Computed values

crystal  symmetry  system  theory  remark  electron effective mass [mₑ]
α-Li3N  -  -  DFT-LDA  -  0.36
MnCu2GeS4  Pmn21  -  DFT (PBE)  doubtful: the gap is so narrow that the bands may be inverted  1.40
HfSSe  P2/m  nanosheet, 2 layers  optB88-vdW  -  0.33
BN  P-6m2  sheet, 1 layer  rev-vdW-DF2  doubtful  0.96
MgPbHfTiO6  R3m  -  DFT (PBE)  -  1.03
Ti2SiGeO8  Immm  -  WC  -  0.61
ZrS3  -  nanosheet  r²SCAN+D3(BJ)-ATM  -  0.55
TiZrLaKO6  I-4  -  MS2  -  1.56
brucite MgH2O2  -  nanosheet, 3 layers  PBEsol+D3  doubtful  0.57
NbTaY2O8  C222  -  DFT (PBEsol)  doubtful  0.48
Rb2Au2I3Cl3  P1  -  revTPSS  -  0.15
Al2Ga5InP8  I-4  -  revPBE+D3(BJ)  -  0.33
LaSiGeTaO8  I-4m2  -  r²SCAN+D3(BJ)-ATM  -  2.41
NbTaScLaO8  I-4  -  DFT (PBE)  -  2.48
Zr4CaBa3O12  P-42m  -  r2SCAN meta-GGA  -  0.70
Zn3Hg2SeTe4  Imm2  -  PBE+D3  -  0.05